compound & case & functional & remark & result \\
\hline
borophosphosilicate glass with three B and two P to 14 Si (modelled as Si28B6P4O75) & reaction P=O + NH3 → P(NH2)-OH of one molecule with one P=O bond, lowest found in a search over such bonds & rev-vdW-DF2 on r²SCAN+rVV10 geometries & the same calculation in r2SCAN+rVV10 missed its lab check on reaction energies; the glass is a bond-switching model & energy of reaction from the separated gas molecule and glass, negative when energetically favored -0.14 eV \\
silicon replacing one host atom in the outermost plane of the copper (110) surface & - & rev-vdW-DF2 & this method missed its lab check on pure metals & formation energy of substitutional Si on the Cu site (referenced to the elemental solids) -0.53 eV; segregation energy E$_{seg}$ with respect to the same type of site at a depth of 3.7 Å (negative if this site is favoured) -0.33 eV \\
initially unpassivated NiAl(110) with iodine adsorbed to an areal density of 8.7 atoms/nm² & reaction HI(g) → I(surface) + 1/2 H2(g), 0.92 nm² surface cell & RPBE//r²SCAN+rVV10 & r2SCAN+rVV10 missed its lab check; a rebuilt layer, which a real surface needn't reach & mean ΔE$_{rxn}$ from zero up to this coverage -0.73 eV \\
amorphous InGaZnO$_4$ & Ga atom (neighbours O at 1.89, 1.89, 1.92 and 2.01 Å; H at 1.75 Å; nearest metal Ga at 2.95 Å; 1.75 Å from the defect) at interstitial H (charge -1; as H on metal; nearest metals Ga at 1.8 Å, In at 2.0 Å, Zn at 2.3 Å, Ga at 2.9 Å and In at 3.2 Å) & LAK on r²SCAN geometries & such values missed their lab check; a learned potential made the glass; usually not the lowest form at this charge; includes a lasting rearrangement of the glass & C_Q(⁷¹Ga) 16.1 MHz; electric field gradient asymmetry parameter 0.21 \\